DFT results

Crystal; Space group; System; Theory; Remark; Ionization potential [eV]
Al2SeS; P-3m1; sheet, 3 layers; PBE+D3(BJ); doubtful; 5.63